Calculated properties

| crystal | space group | case | theory | remark | result |
|---|---|---|---|---|---|
| HfO2(-111) (monoclinic, clean surface) | - | S atom (in F3S; bonded to 3 F, and to O of the surface) of reacted SF4 (split into F3S (on Hf and O) and F (on Hf)), adsorbed at a surface density of 0.76 × 10¹⁴ per cm² | r2SCAN on r2SCAN+rVV10 geometries | other products may be lower | Bader atomic charge q(S) in the electronic ground state 2.47 e |
| an extra S atom in amorphous Ta2N | - | in one cell, at the highest saddle of the easiest endless path, with nearby atoms Ta 2.25, Ta 2.34, Ta 2.38, Ta 2.44, Ta 2.53, Ta 2.78 Å away | r²SCAN | a learned potential made the glass | partial charge on sulfur from Bader analysis -1.35 e; approximate V̄_S per atom 14.7 Å3; maximum host-atom displacement (Ta atom) 0.88 Å |
| tungsten disilicide | I4/mmm | S bound to the W vacancy, S adjacent to 5 Si | r²SCAN | - | q_Bader(S) -1.56 e; V_Bader(S) 17.0 Å3 |
| molybdenum mononitride | Pnma | S_{i} center, another low-energy configuration, substitutional S on the N sublattice with the ejected N left off-lattice, S with 6 Mo and 7 N neighbors and 0.08 Å from the closest N site of the perfect crystal | r²SCAN | - | q_Bader(S) -1.05 e; V_Bader(S) 13.7 Å3 |
| bare, unpassivated (0001) surface of the α polymorph of Al2O3 | - | S atom (bonded to O and Al of the surface) of adsorbed atomic S, adsorbed at a surface density of 0.73 × 10¹⁴ per cm² | r2SCAN on r2SCAN+rVV10 geometries | - | Bader atomic charge q(S) in the electronic ground state -0.30 e |
| Al | Fm-3m | interstitial S, most stable site, S next to 4 Al | r²SCAN | - | q_Bader(S) -1.99 e; V_Bader(S) 21.5 Å3 |
| molybdenite (molybdenum disulfide) | P63/mmc | Cl_{S}-Re_{Mo} pair, 2H stacking, cell parameters taken from experiment, defect charge 0 | r²SCAN | - | S Bader charge averaged over 3 atoms located 2.5 Å from the center of the defect -0.60 e; Mo Bader charge averaged over 2 atoms located 2.5 Å from the center of the defect 1.25 e; Mo Bader charge averaged over 2 atoms located 3.4 Å from the center of the defect 1.26 e; S Bader charge averaged over 2 atoms located 3.6 Å from the center of the defect -0.56 e; S Bader charge averaged over 2 atoms located 4.0 Å from the center of the defect -0.60 e; Mo Bader charge averaged over 2 atoms located 4.2 Å from the center of the defect 1.25 e |